First-principles data

With LAK on r²SCAN geometries, we obtain for an In atom (neighbours O at 2.12, 2.16, 2.17, 2.20, 2.21 and 2.23 Å; nearest metal Ga at 2.91 Å; 4.23 Å from the defect) at an O vacancy (charge +1; the missing O was bonded to 1 In and 2 Ga; nearest metals Ga at 1.8 Å, Ga at 2.0 Å, In at 2.3 Å, In at 3.3 Å and Ga at 3.5 Å) in amorphous In-Ga-O with In:Ga = 1:2 (remark: not checked against measurements; a learned potential made the glass; it may ionize in a larger cell; the isotropic part lacks core polarization; this form is never the stable one in HSE06) an isotropic hyperfine constant A_iso of ¹¹⁵In of 120 MHz, a principal value of A(¹¹⁵In) with the smallest magnitude of 117 MHz, an intermediate-magnitude principal value of the ¹¹⁵In hyperfine tensor of 118 MHz and a principal ¹¹⁵In hyperfine coupling constant of greatest magnitude of 124 MHz.

With r2SCAN, we obtain for an In atom (neighbours O at 2.08, 2.09, 2.10 and 2.33 Å; nearest metal Zn at 3.01 Å; 1.84 Å from the defect) with the most spin in its sphere at an O vacancy (charge +1; the missing O was bonded to 2 In and 2 Zn; nearest metals In at 1.8 Å, In at 2.1 Å, Zn at 2.2 Å, Zn at 2.3 Å and Ga at 3.4 Å) in amorphous InGaZnO4 of low density (5.24 g/cm³) (remark: not checked against measurements; a learned potential made the glass; this method's Ga and In couplings were 30 to 70% too small in two measured radicals; the isotropic part lacks core polarization; this form is never the stable one in HSE06) an isotropic hyperfine constant A_iso of ¹¹⁵In of 3239 MHz, a principal value of A(¹¹⁵In) with the smallest magnitude of 3139 MHz, an intermediate-magnitude principal value of the ¹¹⁵In hyperfine tensor of 3142 MHz and a principal ¹¹⁵In hyperfine coupling constant of greatest magnitude of 3437 MHz.

Calculations on an In atom (neighbours O at 2.11, 2.18, 2.18, 2.23, 2.25 and 2.35 Å; nearest metal Zn at 3.03 Å; 4.49 Å from the defect) at an O vacancy (charge +1; the missing O was bonded to 4 Zn; nearest metals Zn at 1.8 Å, Zn at 1.9 Å, Zn at 2.0 Å, Zn at 2.3 Å and Ga at 3.5 Å) in amorphous oxide with a metal composition of In:Ga:Zn = 1:1:4 with r2SCAN (remark: not checked against measurements; a learned potential made the glass; this method's Ga and In couplings were 30 to 70% too small in two measured radicals; the isotropic part lacks core polarization; this form is never the stable one in HSE06) yield an isotropic hyperfine constant A_iso of ¹¹⁵In of 29.6 MHz, a principal value of A(¹¹⁵In) with the smallest magnitude of 29.0 MHz, an intermediate-magnitude principal value of the ¹¹⁵In hyperfine tensor of 29.1 MHz and a principal ¹¹⁵In hyperfine coupling constant of greatest magnitude of 30.6 MHz.

Calculations on an In atom (neighbours O at 2.08, 2.12, 2.14, 2.14 and 2.20 Å; nearest metal Zn at 3.24 Å; 4.13 Å from the defect) at interstitial H (charge 0; as H on metal; nearest metals Zn at 1.7 Å, Zn at 1.7 Å, Ga at 2.5 Å, Zn at 2.9 Å and In at 3.4 Å) in amorphous oxide with a metal composition of In:Ga:Zn = 1:3:6 with LAK on r²SCAN geometries (remark: a learned potential made the glass; the structure isn't a minimum in HSE06; the isotropic part lacks core polarization; this form is never the stable one in HSE06) yield an isotropic hyperfine constant A_iso of ¹¹⁵In of -15.8 MHz, a principal value of A(¹¹⁵In) with the smallest magnitude of -12.8 MHz, an intermediate-magnitude principal value of the ¹¹⁵In hyperfine tensor of -17.1 MHz and a principal ¹¹⁵In hyperfine coupling constant of greatest magnitude of -17.6 MHz.

With LAK on r²SCAN geometries, we obtain for an In atom (neighbours O at 2.07, 2.12, 2.12, 2.18 and 2.18 Å; nearest metal Zn at 2.91 Å; 4.66 Å from the defect) at an O vacancy holding one H (charge 0; as H on metal; the missing O was bonded to 1 Ga and 3 Zn; nearest metals Zn at 1.8 Å, Ga at 1.8 Å, Zn at 2.9 Å, Zn at 3.4 Å and Zn at 3.4 Å) in amorphous oxide with a metal composition of In:Ga:Zn = 1:1:2 (remark: not checked against measurements; a learned potential made the glass; the isotropic part lacks core polarization; this form is never the stable one in HSE06) an isotropic hyperfine constant A_iso of ¹¹⁵In of 42.5 MHz, a principal value of A(¹¹⁵In) with the smallest magnitude of 39.6 MHz, an intermediate-magnitude principal value of the ¹¹⁵In hyperfine tensor of 40.2 MHz and a principal ¹¹⁵In hyperfine coupling constant of greatest magnitude of 47.6 MHz.

Calculations on an In atom (neighbours O at 2.14, 2.15, 2.18 and 2.21 Å; nearest metal In at 3.09 Å; 1.96 Å from the defect) with the most spin in its sphere at an O vacancy (charge +1; the missing O was bonded to 2 In and 1 Zn; nearest metals In at 2.0 Å, Zn at 2.1 Å, In at 2.2 Å, Ga at 3.5 Å and In at 3.5 Å) in amorphous oxide with a metal composition of In:Ga:Zn = 4:2:3 with r2SCAN (remark: not checked against measurements; a learned potential made the glass; it may ionize in a larger cell; this method's Ga and In couplings were 30 to 70% too small in two measured radicals; the isotropic part lacks core polarization; this form is never the stable one in HSE06) yield an isotropic hyperfine constant A_iso of ¹¹⁵In of 3223 MHz, a principal value of A(¹¹⁵In) with the smallest magnitude of 3170 MHz, an intermediate-magnitude principal value of the ¹¹⁵In hyperfine tensor of 3174 MHz and a principal ¹¹⁵In hyperfine coupling constant of greatest magnitude of 3325 MHz.

With LAK on r²SCAN geometries, we obtain for an In atom (neighbours O at 2.08, 2.14, 2.15, 2.16, 2.19 and 2.54 Å; nearest metal In at 3.07 Å; 5.44 Å from the defect) at an O vacancy (charge +1; the missing O was bonded to 4 In; nearest metals In at 2.0 Å, In at 2.3 Å, In at 2.4 Å, In at 2.8 Å and Zn at 3.7 Å) in amorphous In-Zn-O with In:Zn = 2:1 (remark: not checked against measurements; a learned potential made the glass; the structure isn't a minimum in HSE06; it may ionize in a larger cell; the isotropic part lacks core polarization; this form is never the stable one in HSE06) an isotropic hyperfine constant A_iso of ¹¹⁵In of 49.5 MHz, a principal value of A(¹¹⁵In) with the smallest magnitude of 47.5 MHz, an intermediate-magnitude principal value of the ¹¹⁵In hyperfine tensor of 47.6 MHz and a principal ¹¹⁵In hyperfine coupling constant of greatest magnitude of 53.4 MHz.

With LAK on r²SCAN geometries, we obtain for an In atom (neighbours O at 2.12, 2.15, 2.23, 2.23, 2.24 and 2.33 Å; nearest metal Zn at 2.89 Å; 4.93 Å from the defect) at an O vacancy (charge +1; the missing O was bonded to 1 In, 1 Ga and 1 Zn; nearest metals Ga at 1.6 Å, In at 2.3 Å, Zn at 2.6 Å, Ga at 3.4 Å and Zn at 3.5 Å) in amorphous oxide with a metal composition of In:Ga:Zn = 2:1:1 (remark: not checked against measurements; a learned potential made the glass; the isotropic part lacks core polarization; this form is never the stable one in HSE06) an isotropic hyperfine constant A_iso of ¹¹⁵In of 51.4 MHz, a principal value of A(¹¹⁵In) with the smallest magnitude of 49.2 MHz, an intermediate-magnitude principal value of the ¹¹⁵In hyperfine tensor of 49.5 MHz and a principal ¹¹⁵In hyperfine coupling constant of greatest magnitude of 55.5 MHz.

Calculations on an In atom (neighbours O at 2.05, 2.08, 2.14, 2.17 and 2.19 Å; nearest metal In at 3.36 Å; 5.17 Å from the defect) at an O vacancy (charge +1; the missing O was bonded to 1 In, 1 Ga and 2 Zn; nearest metals Ga at 1.8 Å, In at 2.0 Å, Zn at 2.6 Å, Zn at 2.8 Å and Zn at 2.9 Å) in amorphous oxide with a metal composition of In:Ga:Zn = 3:1:2 with HSE06 on r²SCAN geometries (remark: not checked against measurements; a learned potential made the glass; the structure isn't a minimum in HSE06; this method's Ga and In couplings were 30 to 70% too small in two measured radicals; the isotropic part lacks core polarization; this form is never the stable one in HSE06) yield an isotropic hyperfine constant A_iso of ¹¹⁵In of 52.7 MHz, a principal value of A(¹¹⁵In) with the smallest magnitude of 50.0 MHz, an intermediate-magnitude principal value of the ¹¹⁵In hyperfine tensor of 50.3 MHz and a principal ¹¹⁵In hyperfine coupling constant of greatest magnitude of 57.9 MHz.

Calculations on an In atom (neighbours O at 2.06, 2.17, 2.25 and 2.25 Å; nearest metal Zn at 2.94 Å; 3.85 Å from the defect) with the most spin in its sphere at an O vacancy holding one H (charge 0; as H on metal; the missing O was bonded to 1 In and 2 Ga; nearest metals In at 2.0 Å, Zn at 2.2 Å, In at 3.1 Å, Ga at 3.2 Å and Ga at 3.2 Å) in amorphous oxide with a metal composition of In:Ga:Zn = 2:3:1 with LAK on r²SCAN geometries (remark: not checked against measurements; a learned potential made the glass; the isotropic part lacks core polarization; this form is never the stable one in HSE06) yield an isotropic hyperfine constant A_iso of ¹¹⁵In of 4414 MHz, a principal value of A(¹¹⁵In) with the smallest magnitude of 4316 MHz, an intermediate-magnitude principal value of the ¹¹⁵In hyperfine tensor of 4316 MHz and a principal ¹¹⁵In hyperfine coupling constant of greatest magnitude of 4609 MHz.

With HSE06 on r²SCAN geometries, we obtain for an In atom (neighbours O at 1.99, 2.02, 2.10 and 2.10 Å; nearest metal Zn at 3.17 Å; 3.18 Å from the defect) at interstitial H (charge 0; as H on metal; nearest metals Zn at 1.7 Å, Zn at 2.8 Å, Ga at 2.9 Å, In at 3.2 Å and In at 3.3 Å) in amorphous oxide with a metal composition of In:Ga:Zn = 2:1:2 (remark: a learned potential made the glass; the structure isn't a minimum in HSE06; this method's Ga and In couplings were 30 to 70% too small in two measured radicals; the isotropic part lacks core polarization; this form is never the stable one in HSE06) an isotropic hyperfine constant A_iso of ¹¹⁵In of -20.4 MHz, a principal value of A(¹¹⁵In) with the smallest magnitude of -19.7 MHz, an intermediate-magnitude principal value of the ¹¹⁵In hyperfine tensor of -20.2 MHz and a principal ¹¹⁵In hyperfine coupling constant of greatest magnitude of -21.2 MHz.

With r2SCAN, we obtain for an In atom (neighbours O at 2.10, 2.15, 2.18 and 2.19 Å; nearest metal In at 3.15 Å; 2.02 Å from the defect) with the most spin in its sphere at an O vacancy (charge +1; the missing O was bonded to 3 In; nearest metals In at 2.0 Å, In at 2.0 Å, In at 2.3 Å, Zn at 3.4 Å and Zn at 3.5 Å) in amorphous In-Zn-O with In:Zn = 5:1 (remark: not checked against measurements; a learned potential made the glass; it may ionize in a larger cell; this method's Ga and In couplings were 30 to 70% too small in two measured radicals; the isotropic part lacks core polarization; this form is never the stable one in HSE06) an isotropic hyperfine constant A_iso of ¹¹⁵In of 2718 MHz, a principal value of A(¹¹⁵In) with the smallest magnitude of 2660 MHz, an intermediate-magnitude principal value of the ¹¹⁵In hyperfine tensor of 2663 MHz and a principal ¹¹⁵In hyperfine coupling constant of greatest magnitude of 2829 MHz.

Calculations on an In atom (neighbours O at 2.14, 2.14, 2.16, 2.22 and 2.25 Å; nearest metal In at 3.16 Å; 7.15 Å from the defect) at an O vacancy holding one H (charge 0; as H on metal; the missing O was bonded to 3 In and 1 Zn; nearest metals Zn at 1.6 Å, In at 2.1 Å, In at 2.2 Å, In at 3.6 Å and In at 3.6 Å) in amorphous oxide with a metal composition of In:Ga:Zn = 4:1:1 with HSE06 on r²SCAN geometries (remark: not checked against measurements; a learned potential made the glass; this method's Ga and In couplings were 30 to 70% too small in two measured radicals; the isotropic part lacks core polarization; this form is never the stable one in HSE06) yield an isotropic hyperfine constant A_iso of ¹¹⁵In of 37.8 MHz, a principal value of A(¹¹⁵In) with the smallest magnitude of 36.2 MHz, an intermediate-magnitude principal value of the ¹¹⁵In hyperfine tensor of 36.6 MHz and a principal ¹¹⁵In hyperfine coupling constant of greatest magnitude of 40.7 MHz.

With LAK on r²SCAN geometries, we obtain for an In atom (neighbours O at 2.08, 2.08, 2.13, 2.20 and 2.22 Å; nearest metal Ga at 3.18 Å; 4.36 Å from the defect) at an O vacancy (charge +1; the missing O was bonded to 3 In and 1 Ga; nearest metals Ga at 1.7 Å, In at 2.2 Å, In at 2.5 Å, In at 2.9 Å and In at 3.4 Å) in amorphous oxide with a metal composition of In:Ga:Zn = 3:1:1 (remark: not checked against measurements; a learned potential made the glass; the isotropic part lacks core polarization; this form is never the stable one in HSE06) an isotropic hyperfine constant A_iso of ¹¹⁵In of 36.9 MHz, a principal value of A(¹¹⁵In) with the smallest magnitude of 36.4 MHz, an intermediate-magnitude principal value of the ¹¹⁵In hyperfine tensor of 36.9 MHz and a principal ¹¹⁵In hyperfine coupling constant of greatest magnitude of 37.5 MHz.

With LAK on r²SCAN geometries, we obtain for an In atom (neighbours O at 2.08, 2.12, 2.13, 2.15 and 2.17 Å; nearest metal Zn at 3.02 Å; 4.37 Å from the defect) at an O vacancy holding one H (charge 0; as H on metal; the missing O was bonded to 2 In and 2 Zn; nearest metals In at 1.8 Å, In at 2.0 Å, In at 2.5 Å, Zn at 2.5 Å and Zn at 2.8 Å) in amorphous oxide with a metal composition of In:Ga:Zn = 5:1:6 (remark: not checked against measurements; a learned potential made the glass; it may ionize in a larger cell; the isotropic part lacks core polarization; this form is never the stable one in HSE06) an isotropic hyperfine constant A_iso of ¹¹⁵In of 48.3 MHz, a principal value of A(¹¹⁵In) with the smallest magnitude of 45.1 MHz, an intermediate-magnitude principal value of the ¹¹⁵In hyperfine tensor of 45.3 MHz and a principal ¹¹⁵In hyperfine coupling constant of greatest magnitude of 54.5 MHz.

Calculations on an In atom (neighbours O at 2.14, 2.24, 2.25, 2.28, 2.28 and 2.30 Å; nearest metal In at 3.33 Å; 5.19 Å from the defect) at an O vacancy holding one H (charge 0; as H on metal; the missing O was bonded to 2 Ga and 1 Zn; nearest metals Ga at 1.8 Å, Ga at 1.9 Å, Zn at 2.6 Å, Ga at 3.5 Å and Zn at 3.6 Å) in amorphous oxide with a metal composition of In:Ga:Zn = 1:3:2 with r2SCAN (remark: not checked against measurements; a learned potential made the glass; this method's Ga and In couplings were 30 to 70% too small in two measured radicals; the isotropic part lacks core polarization; this form is never the stable one in HSE06) yield an isotropic hyperfine constant A_iso of ¹¹⁵In of 65.1 MHz, a principal value of A(¹¹⁵In) with the smallest magnitude of 64.3 MHz, an intermediate-magnitude principal value of the ¹¹⁵In hyperfine tensor of 64.5 MHz and a principal ¹¹⁵In hyperfine coupling constant of greatest magnitude of 66.4 MHz.

With r2SCAN, we obtain for an In atom (neighbours O at 2.10, 2.12, 2.15, 2.17, 2.20 and 2.37 Å; nearest metal Zn at 2.89 Å; 5.36 Å from the defect) at an O vacancy holding one H (charge 0; as H on metal; the missing O was bonded to 2 In and 1 Ga; nearest metals Zn at 1.7 Å, Ga at 1.9 Å, In at 2.4 Å, In at 2.5 Å and In at 3.8 Å) in amorphous In-Ga-Zn oxide (In:Ga:Zn = 1:2:1) (remark: not checked against measurements; a learned potential made the glass; it may ionize in a larger cell; this method's Ga and In couplings were 30 to 70% too small in two measured radicals; the isotropic part lacks core polarization; this form is never the stable one in HSE06) an isotropic hyperfine constant A_iso of ¹¹⁵In of 198 MHz, a principal value of A(¹¹⁵In) with the smallest magnitude of 193 MHz, an intermediate-magnitude principal value of the ¹¹⁵In hyperfine tensor of 194 MHz and a principal ¹¹⁵In hyperfine coupling constant of greatest magnitude of 206 MHz.

Calculations on an In atom (neighbours O at 2.12, 2.21, 2.22, 2.23, 2.29 and 2.31 Å; nearest metal Zn at 3.06 Å; 3.09 Å from the defect) at interstitial H (charge 0; as H on metal; nearest metals Zn at 1.7 Å, In at 2.0 Å, Zn at 2.8 Å, Zn at 2.9 Å and Zn at 3.0 Å) in amorphous oxide with a metal composition of In:Ga:Zn = 2:1:3 with HSE06 on r²SCAN geometries (remark: a learned potential made the glass; the structure isn't a minimum in HSE06; this method's Ga and In couplings were 30 to 70% too small in two measured radicals; the isotropic part lacks core polarization; this form is never the stable one in HSE06) yield an isotropic hyperfine constant A_iso of ¹¹⁵In of -37.3 MHz, a principal value of A(¹¹⁵In) with the smallest magnitude of -36.5 MHz, an intermediate-magnitude principal value of the ¹¹⁵In hyperfine tensor of -37.0 MHz and a principal ¹¹⁵In hyperfine coupling constant of greatest magnitude of -38.5 MHz.

With r2SCAN, we obtain for an In atom (neighbours O at 2.07, 2.10, 2.12, 2.22, 2.33 and 2.40 Å; nearest metal Ga at 2.98 Å; 5.49 Å from the defect) at an O vacancy (charge +1; the missing O was bonded to 2 In and 1 Ga; nearest metals In at 2.0 Å, In at 3.0 Å, Ga at 3.1 Å, Ga at 3.2 Å and Ga at 3.3 Å) in amorphous In-Ga-O with In:Ga = 1:1 (remark: not checked against measurements; a learned potential made the glass; this method's Ga and In couplings were 30 to 70% too small in two measured radicals; the isotropic part lacks core polarization; this form is never the stable one in HSE06) an isotropic hyperfine constant A_iso of ¹¹⁵In of 63.3 MHz, a principal value of A(¹¹⁵In) with the smallest magnitude of 61.7 MHz, an intermediate-magnitude principal value of the ¹¹⁵In hyperfine tensor of 62.1 MHz and a principal ¹¹⁵In hyperfine coupling constant of greatest magnitude of 66.2 MHz.

Calculations on the metal with the most spin at an O vacancy (charge +1) in amorphous oxide with a metal composition of In:Ga:Zn = 3:2:1 with r2SCAN (remark: not checked against measurements; a learned potential made the glass; this method's Ga and In couplings were 30 to 70% too small in two measured radicals; the isotropic part lacks core polarization; such forms are almost never the stable ones; most sites may ionize in a larger cell) yield an isotropic ¹¹⁵In hyperfine coupling (mean over 8 sites where that is In) of 2802 MHz, a lowest ¹¹⁵In Fermi contact hyperfine coupling over 8 sites where the metal in question is In of 1672 MHz, an isotropic ¹¹⁵In HFCC (maximum over 8 sites with In as that atom) of 4391 MHz, a scatter (1σ) of the isotropic ¹¹⁵In hyperfine coupling (over 8 sites where that is In) of 863 MHz, an isotropic ¹¹⁵In hyperfine coupling (mean over the 5 sites where it's bonded to 4 O) of 2718 MHz and an isotropic ¹¹⁵In hyperfine coupling (mean over the 3 sites where it's bonded to 5 O) of 2942 MHz.

With LAK on r²SCAN geometries, we obtain for an In atom (neighbours O at 2.15, 2.16, 2.20, 2.25, 2.25 and 2.27 Å; nearest metal Zn at 3.02 Å; 3.97 Å from the defect) at interstitial H (charge 0; as H on metal; nearest metals Zn at 1.6 Å, Zn at 1.9 Å, In at 2.4 Å, Zn at 3.1 Å and Zn at 3.2 Å) in amorphous In-Zn-O with In:Zn = 1:1 (remark: a learned potential made the glass; the structure isn't a minimum in HSE06; the isotropic part lacks core polarization; this form is never the stable one in HSE06) an isotropic hyperfine constant A_iso of ¹¹⁵In of -38.2 MHz, a principal value of A(¹¹⁵In) with the smallest magnitude of -37.1 MHz, an intermediate-magnitude principal value of the ¹¹⁵In hyperfine tensor of -38.3 MHz and a principal ¹¹⁵In hyperfine coupling constant of greatest magnitude of -39.2 MHz.